DFT results

Compound; Space group; Theory; K_0 [GPa]
B2 CoGa; Pm-3m, No. 221; r²SCAN; 203